First-principles data

crystal, symmetry, case, functional, remark, result
PdHgF6, R-3, -, DFT-HSE06, -, calculated bandgap 3.44 eV
CsHg2InTe4, I222, -, DFT-r2SCAN, -, isotropic aggregate V_S 1.083 km s⁻¹; Debye characteristic temperature from elastic data 103.2 K
GaB4As3PSb, P1, (100) plane strained biaxially by -1%, DFT-PBEsol, -, average volume per atom 15.3 Å3/atom
InAl7As7P, Cm, (100) plane strained biaxially by +1.5%, DFT-PBEsol, -, calculated lowest direct band-gap energy E_dir 1.424 eV
Fe4Ga, I4/m, -, DFT-PBEsol, -, mean density of states in a window of roughly ±0.2 eV centred on E_F 0.808 states/eV per atom; spin polarization near E_F -14.79 %; highest spin magnetic moment among all atomic sites 2.201 Bohr magnetons
Cu2CdSiS4, Pmn21, -, DFT-HSE06, -, absorption edge at α = 10 μm⁻¹ 3.990 eV; power reflection coefficient at 589 nm 18.22 %; refractive index n (λ = 589 nm) 2.490; extinction coefficient at 589 nm 0.000; refractive index n (λ = 193 nm) 2.576; extinction coefficient at 193 nm 1.433
Hf2Ir2Co2InGa, P-4m2, -, OFR2, doubtful: it includes the strain energy of another functional's geometry, ΔH_f -0.49 eV atom⁻¹
MgFePd6, P4/mmm, -1% biaxial strain in the (001) plane, MVS, -, mean density of states in a window of roughly ±0.2 eV centred on E_F 0.792 states/eV per atom; spin polarization near E_F -29.39 %; highest spin magnetic moment among all atomic sites 3.473 Bohr magnetons
MnFe2PtNi2, P4mm, (001) plane strained biaxially by +2%, PBEsol+DMFT, -, largest long-lived d-shell local moment in the paramagnetic state 3.510 Bohr magnetons; maximum equal-time d-shell moment 3.676 Bohr magnetons
PbNb2S6, P-31m, on the lattice of PbRu2S6, PBEsol+DMFT, -, calculated bandgap 0.00 eV
Ag2POF5, Imm2, on the lattice of Ag2AsOF5, AM05, doubtful, hole effective mass (harmonic mean over directions) 8.751 m₀
TaNbW2Se6Te2, P3m1, -, PET-OMAD-S (machine-learned potential), doubtful: it includes the strain energy of another functional's geometry, ΔH_f -0.43 eV atom⁻¹
ordered P2Se2.75S0.25, P1, -, rev-vdW-DF2, -, average volume per atom 24.1 Å3/atom
Al7P4Sb3, R3, -, DFT-PBEsol, -, isotropic aggregate V_S 3.315 km s⁻¹; Debye characteristic temperature from elastic data 381.9 K
Mg2Ge2Se3Te3, Cm, (001) plane strained biaxially by +2%, r2SCAN+rVV10, doubtful: the gap is so narrow that the bands may be crossed or inverted, calculated lowest direct band-gap energy E_dir 0.460 eV
Fe2Ni12AlGa, I4/mmm, -, MS-B86bl, -, total magnetic moment per atom 0.77 Bohr magnetons per atom